* BaScAs [P4/nmm], (1 0 1) facet, 11.9 Å thin film: r2SCAN theoretical band-gap energy 0.00 eV
* LaZrCu [Cmcm]: HISS theoretical band-gap energy 0.00 eV
* Ba<sub>2</sub>Cu<sub>6</sub>P<sub>3</sub> [P-62m], (10-10) facet, 13.3 Å thin film: BEEF-vdW theoretical band-gap energy 0.00 eV
* AuAlS<sub>2</sub> [P2/c], (0 1 0) facet, 14.1 Å thin film: HSE03 theoretical band-gap energy 2.18 eV
* CuHg<sub>2</sub>BS<sub>4</sub> [I-4], (1 0 0) facet, 8.2 Å thin film: HSE12+SOC (remark: doubtful: a missing or small moment may come from starting with too little spin, or none) theoretical band-gap energy 0.00 eV
* BaPtTe [P6<sub>3</sub>/mmc], (11-20) facet, 9.2 Å thin film: PBEsol theoretical band-gap energy 0.00 eV
* Sc<sub>2</sub>HfRu<sub>3</sub> [P4/mmm], (1 0 1) facet, 12.1 Å thin film: HSE12 theoretical band-gap energy 0.00 eV
* LiAlO2 [I41/amd], (110) surface, 9.6 Å film: LAK theoretical band-gap energy 4.29 eV
* In6Te2SeS12 [I4/m]: B3LYP theoretical band-gap energy 2.82 eV
* ZnCdHgS<sub>3</sub> [Cc]: M08-HX theoretical band-gap energy 4.21 eV
* CuSbSTe [C2/m]: HSEsol theoretical band-gap energy 0.75 eV
* IrCo<sub>2</sub>Pt [R-3m], (11-20) facet, 6.6 Å thin film: HSE06 theoretical band-gap energy 0.00 eV
* Sc3Pd2 [P4/mmm]: HSE06 theoretical band-gap energy 0.00 eV
* In3Ga2As2Sb3 [R3m]: LDA theoretical band-gap energy 0.00 eV
* Sc<sub>6</sub>IrAg<sub>5</sub> [Cmmm]: HSE06 theoretical band-gap energy 0.00 eV
* SnZn2Sb2 [I4cm]: optPBE-vdW theoretical band-gap energy 0.00 eV